DFT results

At the r²SCAN-D4/SMD//B3LYP-D4 level, the aqueous cleavage of the Ti-N bond of Ti(OOH)(OH)2-NHTi(OH)3 (a cluster model of titanium nitride in peroxide) by HO2⁻ (keeping its O-O bond) (3 further explicit waters, etchant at 1 mol/L, a path on which the metal first binds the new group) (remark: this method missed its lab check; the change with temperature is unreliable; the metal has fewer neighbors than in many solids, so may react far more easily than its film; the metal may hold too few waters; ωB97M-V's barriers on metals are below measured ones; forms with a further bridge, which can be much lower, were left out) shows a log10 of the Eyring rate per bond in s⁻¹ (80 °C, 1 mol/L of etchant) of 7.4.

At the HSE06 level, Hf on Al's site next to Hf on Al's site in α-Al2O3 (space group R-3c) (charge 0, spin 1, about Ci symmetry, nucleus: O with 2 Al at 1.77 to 1.86 Å and 2 Hf at 2.07 to 2.11 Å, 2.07 Å from the atom with the most spin, mean of 2 alike) (remark: the ground state is unsure; the sign means little, as η is near 1) shows a quadrupole coupling eQVzz/h of ¹⁷O of -1.83 MHz and a field-gradient asymmetry η of 0.95.

At the r²SCAN+rVV10 level, InMe3 adsorbed on bare Si(111), with adatoms and rest atoms (2×2) (coverage 0.65 per nm², intact) (remark: at best metastable, as a reacted form is lower in r2SCAN+rVV10) shows a shortest bond from adsorbate In to surface Si of 2.75 Å and a largest change in In-C bond length on adsorption of 0.032 Å.

According to transition-state theory with Eckart tunneling on PW6B95-D3(BJ)//ωB97X-D3(BJ), the vapor-phase exchange reaction [Hf(N(CH3)2)4] + Si2H6 → [HfH(N(CH3)2)3] + CH3N(CH3)SiH2SiH3 (remark: not checked against measurements) has a log10 of the rate constant in cm³ molecule⁻¹ s⁻¹ (100 °C, high-pressure limit) of -17.8, a log10 of the rate constant in cm³ molecule⁻¹ s⁻¹ (200 °C, high-pressure limit) of -17.4, a log10 of the rate constant in cm³ molecule⁻¹ s⁻¹ (300 °C, high-pressure limit) of -17.1 and a log10 of the rate constant in cm³ molecule⁻¹ s⁻¹ (400 °C, high-pressure limit) of -16.8.